Relaxed structures from a DFT study of these cases:
- a 2-atom Al cluster on monolayer 1T-HfS2
- a single Al adatom on monolayer 1T-HfS2
- a 3-atom Al cluster on monolayer 1T-HfS2
- a 4-atom Al cluster on monolayer 1T-HfS2
- a 5-atom Al cluster on monolayer 1T-HfS2
- a 6-atom Al cluster on monolayer 1T-HfS2

They can include metastable forms and reference structures, such as a clean host or a free molecule. Learned potentials proposed many of the starting structures, and made any amorphous part.

A slab (AlHf16S32, net moment 0.9 μB), relaxed in r2SCAN+rVV10:
49
Lattice="14.534 0 0 7.267 12.5868 0 0 0 21.4" pbc="T T F"
S 3.644 2.104 1.934
S 7.301 2.083 1.978
S 10.906 2.082 2.025
S 14.513 2.076 1.979
S 9.087 5.247 2.005
S 12.723 5.246 2.002
S 5.455 5.281 1.978
S 16.368 5.281 1.97
S 7.256 8.403 2.025
S 10.905 8.396 2.002
S 14.557 8.405 2.015
S 18.179 8.412 2.032
S 9.054 11.53 1.979
S 12.757 11.535 1.971
S 16.375 11.538 2.032
S 19.977 11.534 2.034
Hf 5.474 3.16 3.328
Hf 16.325 3.163 3.318
Hf 10.902 12.557 3.318
Hf 9.089 3.151 3.446
Hf 12.709 3.152 3.445
Hf 7.273 6.296 3.447
Hf 10.902 6.295 3.439
Hf 14.528 6.299 3.441
Hf 18.166 6.33 3.432
Hf 9.085 9.431 3.445
Hf 12.72 9.432 3.441
Hf 14.565 12.567 3.432
Hf 21.768 12.568 3.438
Hf 10.898 0.004 3.5
Hf 5.453 9.435 3.5
Hf 16.344 9.436 3.493
S 1.867 1.078 4.861
S 5.391 1.071 4.861
S 9.056 1.051 4.907
S 12.732 1.053 4.906
S 3.623 4.133 4.861
S 7.228 4.173 4.857
S 10.896 4.194 4.887
S 14.56 4.174 4.851
S 5.438 7.316 4.907
S 9.081 7.34 4.888
S 12.711 7.338 4.887
S 16.345 7.317 4.9
S 7.278 10.499 4.905
S 10.894 10.522 4.85
S 14.509 10.497 4.9
S 18.16 10.485 4.929
Al 3.629 2.095 6.482

A slab (AlHf16S32), relaxed in r2SCAN+rVV10:
49
Lattice="14.534 0 0 7.267 12.5868 0 0 0 21.4" pbc="T T F"
S 3.635 2.099 1.935
S 7.294 2.079 1.973
S 10.903 2.08 2.024
S 14.512 2.08 1.974
S 9.085 5.245 2.002
S 12.719 5.246 2.002
S 5.447 5.277 1.972
S 16.358 5.275 1.975
S 7.254 8.403 2.025
S 10.902 8.392 2.002
S 14.551 8.401 2.025
S 18.169 8.406 2.031
S 9.058 11.528 1.974
S 12.748 11.529 1.974
S 16.365 11.532 2.031
S 19.973 11.532 2.031
Hf 5.474 3.16 3.325
Hf 16.327 3.161 3.326
Hf 10.901 12.559 3.326
Hf 9.089 3.151 3.442
Hf 12.71 3.152 3.445
Hf 7.273 6.296 3.441
Hf 10.901 6.294 3.442
Hf 14.527 6.297 3.446
Hf 18.167 6.327 3.433
Hf 9.085 9.432 3.445
Hf 12.718 9.433 3.446
Hf 14.563 12.57 3.432
Hf 21.77 12.569 3.432
Hf 10.899 0.004 3.496
Hf 5.453 9.436 3.496
Hf 16.345 9.437 3.495
S 1.867 1.078 4.865
S 5.397 1.079 4.865
S 9.061 1.055 4.903
S 12.737 1.054 4.903
S 3.633 4.134 4.865
S 7.233 4.176 4.852
S 10.899 4.193 4.889
S 14.565 4.176 4.853
S 5.444 7.32 4.903
S 9.08 7.342 4.888
S 12.717 7.342 4.888
S 16.353 7.319 4.903
S 7.281 10.504 4.903
S 10.9 10.526 4.854
S 14.515 10.503 4.903
S 18.165 10.488 4.927
Al 3.631 2.096 6.483

A slab (AlHf16S32), relaxed in r2SCAN+rVV10:
49
Lattice="14.534 0 0 7.267 12.5868 0 0 0 21.4" pbc="T T F"
S 3.634 2.169 1.906
S 9.024 11.502 1.905
S 12.779 11.503 1.906
S 7.272 2.101 2.012
S 10.901 2.091 2.025
S 14.535 2.096 2.011
S 9.078 5.248 2.025
S 12.724 5.249 2.027
S 5.449 5.273 2.016
S 16.355 5.273 2.019
S 7.243 8.382 2.013
S 10.9 8.393 2.01
S 14.56 8.381 2.019
S 18.172 8.393 2.044
S 16.376 11.522 2.016
S 19.963 11.522 2.012
Hf 3.633 0 3.127
Hf 5.45 3.181 3.41
Hf 16.349 3.181 3.412
Hf 9.052 9.422 3.412
Hf 12.745 9.422 3.414
Hf 14.563 12.57 3.41
Hf 21.769 12.568 3.412
Hf 10.901 0.002 3.48
Hf 9.087 3.148 3.457
Hf 12.716 3.147 3.457
Hf 7.269 6.292 3.479
Hf 10.9 6.293 3.456
Hf 14.531 6.292 3.484
Hf 18.167 6.304 3.488
Hf 16.36 9.435 3.487
Hf 19.976 9.435 3.488
S 1.899 0.998 4.808
S 5.366 1 4.805
S 10.898 10.585 4.808
S 9.058 1.04 4.895
S 12.742 1.041 4.898
S 3.631 4.167 4.883
S 7.247 4.177 4.895
S 10.903 4.197 4.9
S 14.549 4.176 4.898
S 5.453 7.341 4.928
S 16.346 7.34 4.927
S 9.089 7.367 4.898
S 12.708 7.365 4.898
S 7.292 10.503 4.889
S 14.508 10.501 4.883
S 18.167 10.492 4.928
Al 3.631 -0.001 6.538

A slab (AlHf16S32), relaxed in PBEsol:
49
Lattice="14.3895 0 0 7.1948 12.4617 0 0 0 21.1873" pbc="T T F"
S 3.598 2.077 1.906
S 7.218 2.058 1.931
S 14.365 2.058 1.932
S 5.391 5.223 1.931
S 16.193 5.223 1.932
S 8.965 11.412 1.932
S 12.62 11.412 1.932
S 10.792 2.057 1.979
S 8.993 5.192 1.956
S 12.591 5.192 1.957
S 7.178 8.318 1.979
S 10.792 8.309 1.957
S 14.406 8.318 1.98
S 17.987 8.323 1.985
S 16.201 11.415 1.985
S 19.772 11.415 1.985
Hf 5.419 3.129 3.301
Hf 16.164 3.129 3.3
Hf 10.792 12.434 3.3
Hf 9 3.119 3.406
Hf 12.584 3.12 3.408
Hf 7.201 6.234 3.406
Hf 10.792 6.231 3.404
Hf 14.383 6.235 3.408
Hf 17.987 6.264 3.398
Hf 8.994 9.338 3.408
Hf 12.591 9.339 3.408
Hf 14.419 12.445 3.398
Hf 21.554 12.444 3.398
Hf 10.791 0.005 3.46
Hf 5.4 9.343 3.46
Hf 16.184 9.344 3.46
S 1.842 1.063 4.845
S 5.354 1.063 4.845
S 3.598 4.105 4.845
S 7.166 4.137 4.828
S 14.419 4.137 4.829
S 10.792 10.419 4.829
S 8.974 1.046 4.876
S 12.611 1.046 4.877
S 10.792 4.154 4.861
S 5.393 7.248 4.876
S 16.192 7.248 4.877
S 8.993 7.269 4.86
S 12.591 7.269 4.861
S 7.211 10.399 4.877
S 14.374 10.399 4.877
S 17.987 10.385 4.899
Al 3.597 2.077 6.405

A slab (AlHf16S32), relaxed in rev-vdW-DF2:
49
Lattice="14.5171 0 0 7.2586 12.5722 0 0 0 21.3752" pbc="T T F"
S 3.629 2.095 1.922
S 7.284 2.076 1.957
S 10.887 2.076 2.008
S 14.49 2.076 1.957
S 9.073 5.238 1.986
S 12.702 5.238 1.987
S 5.44 5.27 1.957
S 16.335 5.271 1.957
S 7.242 8.391 2.008
S 10.888 8.381 1.987
S 14.533 8.391 2.008
S 18.146 8.4 2.011
S 9.043 11.511 1.957
S 12.732 11.511 1.957
S 16.348 11.515 2.011
S 19.945 11.515 2.012
Hf 5.467 3.156 3.324
Hf 16.308 3.156 3.322
Hf 10.887 12.545 3.322
Hf 9.08 3.147 3.44
Hf 12.695 3.148 3.441
Hf 7.266 6.289 3.44
Hf 10.888 6.286 3.439
Hf 14.51 6.29 3.442
Hf 18.146 6.323 3.424
Hf 9.074 9.421 3.441
Hf 12.702 9.421 3.442
Hf 14.549 12.553 3.424
Hf 21.742 12.553 3.425
Hf 10.887 0.005 3.494
Hf 5.448 9.426 3.494
Hf 16.327 9.426 3.493
S 1.86 1.074 4.867
S 5.401 1.073 4.867
S 9.052 1.054 4.912
S 12.725 1.054 4.913
S 3.63 4.14 4.867
S 7.227 4.172 4.863
S 10.888 4.19 4.899
S 14.55 4.172 4.864
S 5.439 7.311 4.912
S 9.073 7.334 4.899
S 12.704 7.334 4.9
S 16.338 7.312 4.913
S 7.276 10.493 4.912
S 10.888 10.515 4.864
S 14.501 10.493 4.913
S 18.147 10.477 4.936
Al 3.629 2.095 6.518

A slab (Al2Hf16S32), relaxed in r2SCAN+rVV10:
50
Lattice="14.534 0 0 7.267 12.5868 0 0 0 21.4" pbc="T T F"
S 7.247 2.086 1.916
S 10.921 2.085 1.917
S 16.351 11.507 1.932
S 3.611 2.061 2.001
S 14.556 2.061 2.002
S 16.35 5.24 2.016
S 5.456 5.271 1.983
S 9.084 5.29 1.975
S 12.711 5.271 1.986
S 7.283 8.414 2.042
S 10.884 8.413 2.043
S 14.517 8.394 2.018
S 18.183 8.394 2.017
S 12.672 11.521 1.999
S 20.029 11.52 1.999
S 9.084 11.526 2.057
Hf 9.085 3.149 3.267
Hf 5.425 3.16 3.344
Hf 12.744 3.159 3.347
Hf 14.515 12.544 3.313
Hf 18.187 12.544 3.314
Hf 7.264 6.336 3.433
Hf 10.903 6.336 3.436
Hf 16.351 9.429 3.439
Hf 1.817 3.148 3.461
Hf 14.538 6.296 3.452
Hf 18.165 6.297 3.452
Hf 9.082 9.444 3.54
Hf 12.722 9.439 3.489
Hf 19.979 9.439 3.487
Hf 7.296 12.576 3.487
Hf 10.87 12.577 3.487
S 1.817 1.061 4.934
S 5.534 1.081 4.895
S 9.083 1.091 4.856
S 12.634 1.08 4.897
S 7.289 4.129 4.859
S 10.877 4.128 4.861
S 3.667 4.179 4.875
S 14.502 4.18 4.876
S 5.456 7.327 4.908
S 9.083 7.307 4.923
S 12.712 7.327 4.909
S 16.351 7.346 4.895
S 14.551 10.541 4.872
S 18.15 10.54 4.872
S 7.249 10.504 4.951
S 10.918 10.505 4.95
Al 7.257 2.144 6.473
Al 10.908 2.141 6.477

A slab (Al2Hf16S32), relaxed in r2SCAN+rVV10:
50
Lattice="14.534 0 0 7.267 12.5868 0 0 0 21.4" pbc="T T F"
S 14.473 2.134 1.809
S 3.7 2.079 1.908
S 16.352 5.336 1.924
S 9.134 11.49 1.908
S 19.906 11.49 1.923
S 7.283 2.086 2.045
S 10.873 2.087 2.022
S 12.713 5.273 2.022
S 10.919 8.383 2.044
S 14.541 8.415 2.045
S 18.15 8.401 2.044
S 12.77 11.508 2.01
S 16.333 11.519 2.045
S 9.08 5.246 2.068
S 5.445 5.252 2.06
S 7.258 8.392 2.06
Hf 16.349 3.173 3.12
Hf 21.777 12.576 3.118
Hf 5.47 3.127 3.45
Hf 12.69 3.163 3.383
Hf 10.953 12.557 3.362
Hf 18.133 12.562 3.449
Hf 9.083 3.146 3.499
Hf 7.262 6.296 3.502
Hf 10.902 6.295 3.501
Hf 14.538 6.335 3.451
Hf 18.161 6.32 3.473
Hf 9.112 9.433 3.45
Hf 12.726 9.436 3.508
Hf 16.347 9.442 3.527
Hf 19.958 9.432 3.472
Hf 14.542 12.581 3.508
S 1.767 1.077 4.735
S 12.822 1.016 4.817
S 3.514 4.114 4.847
S 14.613 4.121 4.819
S 7.277 10.634 4.846
S 5.402 1.041 4.894
S 9.108 1.039 4.935
S 7.243 4.181 4.93
S 10.947 4.168 4.913
S 12.737 7.327 4.937
S 16.346 7.315 4.94
S 5.433 7.353 4.934
S 9.084 7.37 4.93
S 10.883 10.535 4.895
S 18.189 10.507 4.938
S 14.529 10.492 4.961
Al 14.55 0.115 6.507
Al 16.256 3.064 6.508

A slab (Al2Hf16S32), relaxed in r2SCAN+rVV10:
50
Lattice="14.534 0 0 7.267 12.5868 0 0 0 21.4" pbc="T T F"
S 9.01 5.202 1.88
S 12.793 5.204 1.879
S 10.903 8.477 1.879
S 3.634 2.099 2.049
S 7.225 2.079 2.014
S 10.902 2.104 2.022
S 14.574 2.082 2.015
S 5.414 5.218 2.014
S 16.386 5.219 2.013
S 7.273 8.39 2.022
S 14.528 8.388 2.015
S 18.166 8.382 2.033
S 16.342 11.541 2.033
S 19.993 11.543 2.033
S 9.09 11.581 2.015
S 12.713 11.581 2.013
Hf 10.902 6.294 3.031
Hf 9.022 3.111 3.392
Hf 12.779 3.115 3.399
Hf 7.205 6.258 3.393
Hf 14.588 6.257 3.394
Hf 9.087 9.51 3.399
Hf 12.713 9.505 3.394
Hf 0 0 3.494
Hf 3.632 0.02 3.504
Hf 1.833 3.135 3.504
Hf 5.428 3.134 3.507
Hf 18.163 6.297 3.492
Hf 16.346 9.437 3.456
Hf 19.982 9.444 3.463
Hf 14.535 12.581 3.491
Hf 18.169 12.583 3.463
S 10.901 4.3 4.808
S 9.175 7.291 4.808
S 12.626 7.29 4.807
S 1.811 1.046 4.949
S 5.457 1.045 4.949
S 9.093 1.083 4.903
S 12.711 1.083 4.905
S 3.634 4.203 4.949
S 7.299 4.214 4.89
S 14.506 4.214 4.893
S 5.484 7.334 4.903
S 16.318 7.332 4.904
S 7.293 10.466 4.905
S 10.902 10.456 4.893
S 14.509 10.466 4.904
S 18.167 10.489 4.908
Al 10.896 6.291 6.084
Al 10.894 6.266 8.865

A slab (Al2Hf16S32), relaxed in r2SCAN+rVV10:
50
Lattice="14.534 0 0 7.267 12.5868 0 0 0 21.4" pbc="T T F"
S 10.901 8.392 1.936
S 3.635 2.127 2.023
S 7.248 2.11 2.021
S 10.902 2.099 2.007
S 14.552 2.108 2.022
S 5.425 5.23 2.023
S 9.046 5.234 1.969
S 12.755 5.234 1.97
S 16.377 5.231 2.023
S 7.239 8.364 1.969
S 14.565 8.365 1.968
S 18.169 8.369 2.021
S 16.352 11.539 2.006
S 19.986 11.539 2.007
S 9.094 11.576 1.97
S 12.71 11.577 1.968
Hf 10.901 6.236 3.289
Hf 9.034 9.469 3.29
Hf 12.766 9.468 3.289
Hf 7.275 0.009 3.444
Hf 10.9 0 3.44
Hf 3.633 0.079 3.413
Hf 9.081 3.131 3.447
Hf 7.195 6.252 3.411
Hf 14.603 6.254 3.413
Hf 16.363 9.443 3.444
Hf 19.969 9.445 3.446
Hf 14.525 0.011 3.45
Hf 5.453 3.142 3.511
Hf 12.723 3.133 3.45
Hf 16.346 3.144 3.51
Hf 18.165 6.298 3.511
S 1.827 1.022 4.912
S 5.441 1.022 4.911
S 9.084 1.048 4.895
S 12.717 1.049 4.897
S 3.632 4.195 4.949
S 7.285 4.218 4.91
S 10.899 4.24 4.858
S 14.516 4.218 4.912
S 5.479 7.347 4.91
S 16.322 7.348 4.911
S 9.133 7.37 4.884
S 12.668 7.371 4.883
S 10.901 10.432 4.884
S 7.305 10.466 4.858
S 14.495 10.467 4.857
S 18.167 10.489 4.895
Al 10.901 8.392 6.034
Al 10.904 8.394 8.814

A slab (Al2Hf16S32), relaxed in r2SCAN+rVV10:
50
Lattice="14.534 0 0 7.267 12.5868 0 0 0 21.4" pbc="T T F"
S 7.207 2.133 1.81
S 10.967 2.079 1.907
S 9.085 5.336 1.924
S 12.638 11.491 1.926
S 16.401 11.49 1.907
S 3.607 2.087 2.023
S 14.551 2.085 2.045
S 5.445 5.273 2.02
S 7.274 8.416 2.044
S 10.882 8.402 2.045
S 18.185 8.383 2.041
S 9.066 11.519 2.047
S 20.036 11.508 2.008
S 16.347 5.246 2.068
S 12.711 5.251 2.061
S 14.524 8.392 2.06
Hf 9.082 3.172 3.12
Hf 14.512 12.576 3.12
Hf 5.425 3.163 3.383
Hf 7.27 6.335 3.449
Hf 16.38 9.433 3.449
Hf 18.22 12.557 3.361
Hf 1.816 3.146 3.499
Hf 12.738 3.125 3.45
Hf 3.635 6.295 3.499
Hf 10.893 6.321 3.473
Hf 14.529 6.296 3.502
Hf 5.458 9.435 3.505
Hf 9.078 9.442 3.527
Hf 12.691 9.433 3.473
Hf 7.274 12.58 3.509
Hf 10.867 12.563 3.451
S 9.034 1.077 4.736
S 5.555 1.018 4.818
S 7.346 4.122 4.819
S 10.781 4.114 4.849
S 14.545 10.635 4.846
S 1.841 1.039 4.936
S 12.669 1.041 4.895
S 3.681 4.168 4.912
S 14.51 4.181 4.93
S 5.47 7.327 4.935
S 9.078 7.315 4.94
S 12.699 7.354 4.934
S 16.351 7.37 4.929
S 10.921 10.507 4.939
S 18.15 10.534 4.894
S 7.261 10.491 4.961
Al 7.289 0.119 6.508
Al 8.998 3.075 6.507

A slab (Al2Hf16S32), relaxed in PBEsol:
50
Lattice="14.3895 0 0 7.1948 12.4617 0 0 0 21.1873" pbc="T T F"
S 14.327 2.113 1.765
S 3.668 2.064 1.857
S 16.194 5.293 1.887
S 9.04 11.368 1.858
S 19.701 11.368 1.888
S 7.211 2.065 1.999
S 10.758 2.063 1.974
S 5.389 5.204 2.023
S 8.986 5.197 2.025
S 12.586 5.228 1.974
S 7.181 8.308 2.024
S 10.811 8.3 1.999
S 14.403 8.333 2.004
S 17.971 8.317 2.014
S 12.656 11.385 1.954
S 16.173 11.399 2.004
Hf 16.185 3.142 3.088
Hf 21.559 12.451 3.088
Hf 12.562 3.132 3.339
Hf 10.849 12.429 3.3
Hf 5.413 3.096 3.416
Hf 14.393 6.271 3.418
Hf 9.019 9.341 3.416
Hf 17.953 12.439 3.418
Hf 8.991 3.115 3.463
Hf 7.189 6.234 3.474
Hf 10.791 6.234 3.463
Hf 17.98 6.255 3.453
Hf 12.6 9.341 3.471
Hf 16.186 9.348 3.502
Hf 19.761 9.339 3.453
Hf 14.399 12.456 3.471
S 1.763 1.059 4.692
S 12.694 1.014 4.789
S 3.474 4.064 4.828
S 14.462 4.076 4.79
S 7.211 10.537 4.828
S 5.343 1.024 4.858
S 9.016 1.029 4.909
S 7.17 4.135 4.906
S 10.84 4.126 4.882
S 16.179 7.242 4.923
S 5.379 7.279 4.921
S 8.997 7.3 4.906
S 12.61 7.255 4.91
S 10.779 10.438 4.859
S 14.381 10.39 4.936
S 18.006 10.407 4.923
Al 14.44 0.155 6.443
Al 16.08 2.995 6.442

A slab (Al2Hf16S32), relaxed in rev-vdW-DF2:
50
Lattice="14.5171 0 0 7.2586 12.5722 0 0 0 21.3752" pbc="T T F"
S 14.458 2.13 1.808
S 3.691 2.073 1.902
S 16.328 5.324 1.909
S 9.123 11.483 1.902
S 19.886 11.485 1.909
S 7.281 2.077 2.024
S 10.861 2.086 2.005
S 5.442 5.243 2.027
S 9.076 5.237 2.044
S 12.698 5.266 2.006
S 7.253 8.381 2.027
S 10.915 8.372 2.025
S 14.522 8.411 2.03
S 18.118 8.398 2.01
S 12.752 11.496 2.005
S 16.308 11.505 2.029
Hf 16.328 3.167 3.137
Hf 21.753 12.563 3.136
Hf 5.47 3.122 3.433
Hf 12.675 3.159 3.385
Hf 14.519 6.329 3.446
Hf 18.141 6.317 3.447
Hf 9.104 9.417 3.434
Hf 19.931 9.418 3.448
Hf 10.935 12.545 3.376
Hf 18.109 12.548 3.445
Hf 9.073 3.142 3.495
Hf 7.255 6.288 3.482
Hf 10.889 6.286 3.496
Hf 12.711 9.426 3.513
Hf 16.326 9.433 3.525
Hf 14.523 12.567 3.512
S 12.793 1.015 4.831
S 1.767 1.076 4.769
S 3.533 4.129 4.846
S 14.591 4.128 4.832
S 7.264 10.592 4.846
S 5.399 1.048 4.909
S 9.098 1.039 4.947
S 7.235 4.18 4.931
S 10.933 4.165 4.925
S 5.426 7.344 4.926
S 12.722 7.317 4.949
S 16.333 7.304 4.943
S 9.071 7.36 4.931
S 10.865 10.516 4.91
S 18.172 10.491 4.943
S 14.514 10.479 4.978
Al 14.504 0.028 6.572
Al 16.305 3.14 6.574

A slab (Al2Hf16S32), relaxed in PBEsol:
50
Lattice="14.3895 0 0 7.1948 12.4617 0 0 0 21.1873" pbc="T T F"
S 8.924 5.152 1.841
S 12.664 5.151 1.84
S 10.793 8.392 1.84
S 3.597 2.077 2.006
S 7.15 2.062 1.969
S 10.793 2.085 1.975
S 14.435 2.062 1.969
S 5.36 5.162 1.969
S 16.224 5.162 1.968
S 7.202 8.304 1.975
S 14.384 8.305 1.973
S 17.988 8.298 1.99
S 16.18 11.43 1.99
S 19.794 11.428 1.993
S 9.002 11.47 1.969
S 12.582 11.47 1.968
Hf 10.794 6.232 3.015
Hf 10.793 0 3.428
Hf 8.932 3.082 3.358
Hf 12.652 3.082 3.362
Hf 7.134 6.194 3.358
Hf 14.445 6.193 3.359
Hf 5.397 9.347 3.428
Hf 16.186 9.345 3.421
Hf 8.995 9.416 3.362
Hf 12.586 9.413 3.359
Hf 0.001 0.001 3.458
Hf 3.596 0.021 3.473
Hf 1.816 3.104 3.473
Hf 5.373 3.102 3.474
Hf 17.983 6.231 3.454
Hf 14.388 12.459 3.454
S 10.793 4.246 4.783
S 9.074 7.224 4.783
S 12.512 7.224 4.784
S 1.792 1.035 4.928
S 5.403 1.034 4.926
S 8.998 1.073 4.876
S 12.587 1.072 4.879
S 3.597 4.162 4.926
S 7.225 4.171 4.865
S 14.36 4.171 4.868
S 5.428 7.256 4.876
S 16.156 7.258 4.875
S 7.222 10.364 4.879
S 10.792 10.35 4.868
S 14.364 10.363 4.875
S 17.988 10.386 4.879
Al 10.789 6.23 6.05
Al 10.787 6.205 8.82

A slab (Al2Hf16S32), relaxed in rev-vdW-DF2:
50
Lattice="14.5171 0 0 7.2586 12.5722 0 0 0 21.3752" pbc="T T F"
S 9.001 5.197 1.862
S 12.777 5.196 1.862
S 10.889 8.467 1.862
S 3.631 2.096 2.038
S 7.214 2.079 1.997
S 10.889 2.101 2
S 14.561 2.079 1.998
S 5.408 5.208 1.997
S 16.369 5.209 1.997
S 7.264 8.38 2
S 14.513 8.379 1.997
S 18.147 8.371 2.017
S 16.323 11.53 2.017
S 19.972 11.531 2.018
S 9.081 11.571 1.998
S 12.696 11.571 1.997
Hf 10.889 6.287 3.033
Hf 9.012 3.11 3.387
Hf 12.764 3.11 3.39
Hf 7.199 6.25 3.387
Hf 14.573 6.249 3.387
Hf 9.076 9.498 3.391
Hf 12.699 9.497 3.388
Hf 0 0 3.491
Hf 3.629 0.021 3.505
Hf 10.888 -0.001 3.457
Hf 1.833 3.132 3.505
Hf 5.424 3.131 3.507
Hf 18.144 6.287 3.489
Hf 5.444 9.43 3.458
Hf 16.329 9.428 3.453
Hf 14.517 12.57 3.488
S 10.888 4.286 4.811
S 9.156 7.286 4.811
S 12.62 7.286 4.811
S 9.08 1.083 4.912
S 12.695 1.083 4.913
S 7.291 4.21 4.901
S 14.485 4.21 4.903
S 5.478 7.322 4.912
S 16.297 7.322 4.911
S 10.888 10.44 4.903
S 7.286 10.453 4.913
S 14.49 10.453 4.911
S 18.146 10.476 4.915
S 1.808 1.044 4.963
S 5.45 1.043 4.963
S 3.629 4.199 4.963
Al 10.886 6.286 6.11
Al 10.885 6.258 8.905

A slab (Al3Hf16S32), relaxed in r2SCAN+rVV10:
51
Lattice="14.534 0 0 7.267 12.5868 0 0 0 21.4" pbc="T T F"
S 3.714 2.144 1.797
S 14.45 2.106 1.859
S 16.339 5.357 1.913
S 9.049 11.461 1.859
S 12.809 11.471 1.912
S 7.288 2.091 2.038
S 10.873 2.091 2.048
S 5.455 5.266 2.038
S 7.247 8.371 2.048
S 18.152 8.417 2.038
S 16.365 11.512 2.037
S 19.893 11.485 1.959
S 9.092 5.249 2.104
S 12.729 5.255 2.1
S 10.915 8.396 2.1
S 14.553 8.402 2.056
Hf 16.349 3.183 3.063
Hf 10.931 12.567 3.063
Hf 21.724 12.542 3.248
Hf 5.474 3.16 3.414
Hf 18.164 6.354 3.441
Hf 14.585 12.553 3.441
Hf 9.078 3.141 3.525
Hf 12.682 3.105 3.452
Hf 7.259 6.292 3.525
Hf 10.91 6.299 3.546
Hf 14.553 6.342 3.489
Hf 9.029 9.43 3.452
Hf 12.768 9.432 3.489
Hf 16.364 9.448 3.538
Hf 19.97 9.438 3.503
Hf 18.159 12.576 3.503
S 1.826 1.054 4.665
S 5.337 1.001 4.83
S 3.536 4.122 4.83
S 9.066 1.029 4.944
S 12.8 1.018 4.864
S 14.689 4.093 4.875
S 7.216 4.166 4.941
S 5.425 7.337 4.945
S 7.282 10.577 4.865
S 10.889 10.674 4.875
S 10.937 4.169 4.953
S 16.369 7.318 4.956
S 9.079 7.387 4.953
S 12.748 7.36 4.965
S 14.522 10.517 4.956
S 18.182 10.497 4.968
Al 3.604 0.115 6.232
Al 1.902 3.063 6.232
Al 1.252 0.723 7.354

A slab (Al3Hf16S32), relaxed in r2SCAN+rVV10:
51
Lattice="14.534 0 0 7.267 12.5868 0 0 0 21.4" pbc="T T F"
S 10.974 2.14 1.762
S 7.181 2.096 1.876
S 9.069 5.357 1.922
S 16.306 11.464 1.876
S 20.074 11.469 1.923
S 3.614 2.09 2.044
S 14.572 2.082 2.017
S 12.722 5.285 2.017
S 10.881 8.419 2.039
S 14.518 8.378 2.044
S 9.098 11.508 2.039
S 12.638 11.492 1.971
S 5.466 5.254 2.107
S 16.366 5.253 2.094
S 7.278 8.398 2.069
S 18.184 8.4 2.107
Hf 9.089 3.169 3.062
Hf 18.189 12.58 3.062
Hf 14.457 12.542 3.297
Hf 12.752 3.167 3.353
Hf 10.894 6.351 3.445
Hf 7.314 12.553 3.446
Hf 1.817 3.141 3.514
Hf 5.418 3.102 3.455
Hf 3.644 6.299 3.542
Hf 7.287 6.336 3.504
Hf 14.529 6.296 3.513
Hf 5.497 9.437 3.504
Hf 9.095 9.447 3.543
Hf 12.701 9.438 3.5
Hf 16.296 9.434 3.455
Hf 10.891 12.574 3.5
S 9.112 1.065 4.661
S 12.607 1.03 4.813
S 10.829 4.11 4.813
S 1.795 1.036 4.94
S 5.511 1.021 4.881
S 7.419 4.081 4.887
S 3.661 4.167 4.949
S 14.474 4.161 4.915
S 12.695 7.33 4.94
S 16.34 7.381 4.949
S 14.54 10.555 4.881
S 18.144 10.678 4.887
S 9.104 7.314 4.962
S 5.475 7.357 4.972
S 7.253 10.521 4.962
S 10.913 10.496 4.969
Al 10.847 0.138 6.217
Al 9.177 3.032 6.217
Al 10.987 2.148 8.186

A slab (Al3Hf16S32), relaxed in PBEsol:
51
Lattice="14.3895 0 0 7.1948 12.4617 0 0 0 21.1873" pbc="T T F"
S 3.681 2.125 1.77
S 14.304 2.095 1.806
S 8.966 11.341 1.806
S 16.181 5.314 1.874
S 12.693 11.356 1.874
S 19.675 11.359 1.906
S 7.22 2.072 2
S 10.759 2.067 2.002
S 5.404 5.217 1.999
S 7.169 8.284 2.002
S 14.419 8.325 2.011
S 17.972 8.335 2
S 16.204 11.397 2.001
S 9.003 5.198 2.063
S 12.602 5.21 2.051
S 10.813 8.308 2.051
Hf 16.182 3.155 3.041
Hf 10.823 12.437 3.041
Hf 21.501 12.414 3.18
Hf 5.418 3.129 3.39
Hf 12.554 3.076 3.408
Hf 17.986 6.29 3.415
Hf 8.941 9.335 3.408
Hf 14.44 12.432 3.416
Hf 8.988 3.109 3.495
Hf 7.187 6.229 3.495
Hf 10.801 6.236 3.512
Hf 14.408 6.28 3.453
Hf 12.643 9.337 3.452
Hf 19.775 9.344 3.473
Hf 16.204 9.356 3.512
Hf 17.98 12.454 3.473
S 1.788 1.032 4.621
S 5.285 0.99 4.809
S 12.688 1.006 4.831
S 3.499 4.082 4.809
S 14.527 4.058 4.842
S 7.215 10.485 4.831
S 10.778 10.552 4.841
S 8.978 1.018 4.927
S 7.144 4.125 4.923
S 10.83 4.123 4.926
S 16.203 7.245 4.933
S 5.37 7.266 4.926
S 8.985 7.318 4.926
S 12.622 7.288 4.937
S 14.376 10.41 4.933
S 18.005 10.395 4.949
Al 3.539 0.113 6.198
Al 1.868 3.008 6.198
Al 1.106 0.638 7.203

A slab (Al3Hf16S32), relaxed in rev-vdW-DF2:
51
Lattice="14.5171 0 0 7.2586 12.5722 0 0 0 21.3752" pbc="T T F"
S 3.712 2.143 1.794
S 14.434 2.105 1.837
S 9.04 11.447 1.837
S 16.329 5.355 1.896
S 12.802 11.464 1.896
S 19.866 11.47 1.949
S 7.279 2.09 2.033
S 10.853 2.082 2.031
S 5.449 5.259 2.033
S 7.23 8.358 2.032
S 14.549 8.4 2.027
S 18.136 8.412 2.031
S 16.353 11.501 2.031
S 9.074 5.239 2.087
S 12.71 5.253 2.064
S 10.904 8.381 2.064
Hf 16.327 3.182 3.068
Hf 10.919 12.548 3.068
Hf 21.704 12.531 3.233
Hf 12.664 3.107 3.432
Hf 5.463 3.154 3.427
Hf 18.144 6.347 3.447
Hf 9.023 9.414 3.432
Hf 14.569 12.54 3.446
Hf 9.066 3.136 3.529
Hf 7.249 6.283 3.529
Hf 10.895 6.29 3.527
Hf 14.534 6.336 3.468
Hf 12.754 9.418 3.468
Hf 16.348 9.438 3.543
Hf 19.951 9.428 3.511
Hf 18.141 12.564 3.51
S 1.829 1.056 4.666
S 5.33 0.99 4.846
S 3.522 4.12 4.846
S 12.796 1.025 4.876
S 14.647 4.104 4.86
S 7.286 10.569 4.876
S 10.878 10.633 4.86
S 9.056 1.028 4.965
S 7.208 4.161 4.963
S 10.926 4.166 4.956
S 5.418 7.329 4.965
S 16.34 7.307 4.965
S 9.071 7.379 4.956
S 12.731 7.35 4.958
S 14.498 10.498 4.964
S 18.163 10.486 4.989
Al 3.614 0.056 6.311
Al 1.856 3.102 6.311
Al 1.06 0.612 7.242
